formula & space group & method & mean atomic volume [Å3/atom] \\
\hline
Cd$_3$HgS$_2$Se$_2$ & Pmm2, orthorhombic & HSEsol+SOC & 26 \\
NbRh$_3$Al$_2$ & P4/mmm, tetragonal & DFT-PBEsol & 14 \\
Ga$_3$Al$_4$As$_7$ & R3m, rhombohedral & DFT-PBEsol & 23 \\
VW$_2$NbC$_4$ & Cmmm, orthorhombic & DFT-r2SCAN & 10 \\